First-principles data

Q: What does HSE06@PBE give for InGaAlN3 in P3m1 (-2.4% biaxial strain in the (0001) plane)?
A: The computed min. direct gap is 1.886 eV.

Q: What does DFT-PBEsol give for galena (PbS)?
A: The computed min. direct gap is 0.193 eV.
When it is measured, the smallest direct gap is 0.41 eV (rocksalt, 300 K, direct).

Task: estimate the DFT-PBE result for AlBAs2 in R3m, No. 160 ((0001) plane strained biaxially by -2.25%, remaining dimensions unchanged).
Answer: computed min. direct gap 0.623 eV

Q: What does HSEsol give for zinc-blende HfC (remark: doubtful: the step to a band edge, which was taken from another method's bands, may not hold here)?
A: The computed min. direct gap is 0.903 eV.

Q: What does DFT-PBE give for 2H-AlP?
A: The computed min. direct gap is 2.418 eV.
In the lab, AlP (phase not stated) shows a smallest direct gap of 3.62 eV (77 K).

Task: estimate the HSEsol result for ZrCoBi in F-43m.
Answer: computed min. direct gap 2.430 eV

Task: estimate the HSE06@PBE result for MgZn2SeTe2 in I-4m2, No. 119.
Answer: computed min. direct gap 2.311 eV

Task: estimate the HSE06@PBE result for Ga3AlP4 in I-42m, No. 121.
Answer: computed min. direct gap 2.292 eV